Computed values

Formula; Space group; Method; Volume [Å³/atom]
ScCoSi3; Cmmm; DFT (r2SCAN); 15.1
Fe3RuSi4; Im-3m; DFT (r2SCAN); 10.8